## zinc substituting for aluminum near the interface of amorphous Al<sub>2</sub>O<sub>3</sub> on amorphous InGa<sub>3</sub>Zn<sub>2</sub>O<sub>8</sub>, 1.3 Å into the amorphous Al2O3 from interface 2, at a site bonded to 4 O
HSE06 results
remark: one site in one model; a charge may be bound only by the small cell; this method missed its lab check
thermodynamic charge-state transition energy (0/-1) measured from the valence band top of amorphous InGa<sub>3</sub>Zn<sub>2</sub>O<sub>8</sub>: 1.00 eV
E<sub>CBM</sub>(a-InGa<sub>3</sub>Zn<sub>2</sub>O<sub>8</sub>) − ε(0/-1): 1.86 eV
thermodynamic charge-state transition energy (0/-1) measured from the valence band top of amorphous Al<sub>2</sub>O<sub>3</sub>: 0.65 eV
E<sub>CBM</sub>(a-Al<sub>2</sub>O<sub>3</sub>) − ε(0/-1): 4.79 eV

## Sn on Ga's site with added H near the interface of amorphous HfO2 on amorphous InGa3Zn2O8, 1.2 Å into the amorphous InGa3Zn2O8 from interface 1
r2SCAN results
remark: one site in one model; one charge is only metastable; includes a wider rearrangement of the stack; the same calculation in HSE06 missed its lab check
thermodynamic charge-state transition energy (+2/+1) measured from the valence band top of amorphous InGa<sub>3</sub>Zn<sub>2</sub>O<sub>8</sub>: 4.34 eV